## Sc2Te3(001) grown on GaAs(110)
r2SCAN+rVV10 results
interface separation energy: 1.02 J m-2
minimum atom–atom distance between film and substrate: 2.66 angstrom
interfacial dipole: -0.136 eV

## I-42d CuBSe2(110) on R-3 MgTiO3(10-14)
r2SCAN+rVV10 results
interface separation energy: 0.893 J m-2
minimum atom–atom distance between film and substrate: 1.34 angstrom
interfacial dipole: 0.450 eV

## Au(110) grown on MnSb(10-10), fit 2
r2SCAN+rVV10 results
interface separation energy: 1.82 J m-2
minimum atom–atom distance between film and substrate: 2.68 angstrom
ΔΦ (Au relative to MnSb): 0.382 eV

## Cd(0001) on Mo2N(001) (anti-anatase structure)
r2SCAN+rVV10 results
work of interfacial separation per unit area: 1.75 J m-2
work of adhesion Wad (at most 2γ_metal): 0.919 J m-2
contact angle θ: 0 deg
separation between the metal and substrate slabs: 2.44 angstrom

## Fm-3m Al(111) on R-3m RbDyS2(10-14)
r2SCAN+rVV10 results
remark: this method failed a lab check: work of separation
interface separation energy: 0.574 J m-2

## C2/m SrBi2O4(100) on F-43m BN(110)
r2SCAN+rVV10 results
interface separation energy: 0.810 J m-2
minimum atom–atom distance between film and substrate: 1.46 angstrom
interfacial dipole: -2.99 eV

## zinc-blende BN(110) grown on Na2S(110), fit 2
r2SCAN+rVV10 results
interface separation energy: 0.499 J m-2
minimum atom–atom distance between film and substrate: 2.00 angstrom
interfacial dipole: 1.73 eV

## CoSi(110) grown on YAg(110)
r2SCAN+rVV10 results
interface separation energy: 2.95 J m-2
minimum atom–atom distance between film and substrate: 2.56 angstrom
ΔΦ (CoSi relative to YAg): 1.73 eV